First-principles data

RPBE on r²SCAN geometries predicts that amorphous W₂C with one W atom replaced by Pd (mean across local environments, one per site) (remark: not checked against measurements; a learned potential made the glass) has a substitutional formation energy referenced to bulk Pd and bulk W of 0.43 eV.

HSE06 on r²SCAN geometries gives an In atom (bonded to 5 O; to 6 O without the defect; 3.72 Å from the defect) at an O vacancy with one H 2.0 Å away (charge -1; as H on metal; the missing O was bonded to 3 In; the metals nearest to the vacant site are In at 1.7 Å, In at 1.7 Å, In at 2.2 Å, Ga at 3.6 Å and Ga at 3.6 Å) in amorphous In-Ga-Zn oxide (In:Ga:Zn = 3:1:2) (remark: such values missed their lab check, which had only other elements; a learned potential made the glass; metals trap two of the electrons, and in HSE06 such forms are almost never as stable as charge +1) a C_Q(¹¹⁵In) of -351 MHz.

BEEF-vdW on rescaled rev-vdW-DF2 geometries predicts that O migration toward the surface in the N-terminated ε-phase TaN(101̄1) slab (1.2 O atoms/nm², from the lowest-energy site at a depth of 2.15–4.3 Å to the lowest-energy site within 2.15 Å below the surface) (remark: not checked against measurements; the saddle leads to a state with a displaced host atom; not the effective barrier, as the route passes a lower minimum that would trap the atom) has an ETS − EIS without zero-point energy of 1.15 eV.

r²SCAN+rVV10 predicts that a cubic GaN (110) slab model (rock salt, Fm-3m, 10 cation layers, no substrate) (2×2 supercell, 3 H₂O adsorbed on each surface per 50 Å² cell) (remark: not checked against measurements; the film's outer layers changed phase) has an excess stress per surface in the direction of the 5.96 Å cell edge (positive values tensile) of -7.09 N/m, an excess stress per surface transverse to the 5.96 Å cell edge (positive values tensile) of -2.93 N/m and a magnitude of the excess shear force per unit length per face along the 5.96 Å cell edge of 0.02 N/m.

ωB97M-V/C-PCM//B3LYP-D4 gives aqueous F⁻ attack on cluster-modeled low-k organosilicate (Si(OH)₃-CH₃) with Si-C bond rupture (etchant at 1 mol/L, no additional explicit waters, associative path) (remark: this method missed its lab check; the change with temperature is unreliable; B3LYP-D4 and ωB97M-V disagree, so the saddle may be misplaced; with so few waters the barrier may be far off) a base-10 logarithm of the per-bond Eyring rate in s⁻¹ at 80 °C and an etchant concentration of 1 mol L⁻¹ of -4.0.

hybrid DFT (HSE06) gives the S_P defect in GaP (ground-state structure at each charge state q) (remark: not checked against measurements) an isotropic elastic dipole in charge state +1 with the Fermi level at the VBM (positive for lattice expansion) of 1.2 eV.

DFT (r2SCAN) predicts that an O atom (bonded to 2 Ga and 1 Zn; to 2 Ga and 2 Zn without the defect; 1.81 Å from the defect) at interstitial H (charge -1; as a hydroxyl; nearest metals Zn at 2.3 Å, Zn at 2.4 Å, Ga at 2.6 Å, Zn at 2.9 Å and Ga at 2.9 Å) in amorphous GaZnO_x (Ga/Zn = 1/1) (remark: not checked against measurements; a learned potential made the glass; metals trap two of the electrons; includes a lasting rearrangement of the glass; without the cell's charged background, about 0.2 eV higher per unit of positive charge; with the core hole its sign may differ) has an O 1s XPS binding energy shift (initial-state approximation) referenced to the mean of all O sites in the defect-free film of -0.18 eV and an initial-state O 1s core-level binding energy shift relative to the same atom in the defect-free structure of -0.18 eV.

RPBE//rev-vdW-DF2 gives the reaction H2* + Br* → HBr* + H* on Si-terminated Mo5Si3(110) (remark: DFT didn't follow the whole path) an Ea relative to separately adsorbed reactants of 1.47 eV.

PBEsol on HSE06 geometries predicts that the Pd_Hf defect in monoclinic HfO₂ (space group P2₁/c, No. 14) (-1 charge state, S = 1/2, symmetry close to C1) has a combined contribution of all hafnium atoms to the net spin magnetisation of 0.04 electrons, a combined contribution of all oxygen atoms to the net spin magnetisation of 0.38 electrons and a combined contribution of all palladium atoms to the net spin magnetisation of 0.58 electrons.

ωB97M-V/C-PCM//B3LYP-D4 predicts that the scission of the Si-N bond of Si(NHSiH₃)F₂-NHSiH₃ (a Si3N4 model cluster) by H₂PO₄⁻ in aqueous solution (plus 3 explicit H2O, etchant conc. 1 M, proceeding associatively on a path other than the lowest found) (remark: this method missed its lab check; ωB97M-V's Si-N barriers are far below those from measured etch rates) has a Gibbs free energy barrier at 25 °C (largest rise from the reactants or any preceding minimum) of 43.0 kJ/mol.

TASK gives a near-interface oxygen interstitial in a-SiO₂/ML-MoS₂ (a-SiO₂, 7.8 Å from interface 2, bonding 1 O + 1 Si (charge 0) / 2 Si (charge -2)) (remark: one site in one model; the same calculation in HSE06 missed its lab check) a U_eff (q = -1) of -0.86 eV.

PBEsol ΔSCF on r²SCAN+rVV10 geometries gives a C atom (bonded to 2 H and C, and to O of the surface) of intact adsorbed C2H4 on hydroxylated wurtzite ZnO(0001) (5.6 bridging OH/nm²) (surface coverage 0.92 nm⁻²) (remark: the slab has an unscreened polarization field; the slab's own field lowers the top's lines by roughly 0.2 eV against the substrate's; a bond of the surface opens) a C 1s binding energy (referenced to the vacuum level of the adsorbate-free surface, calibrated to one measured line) of 289.45 eV.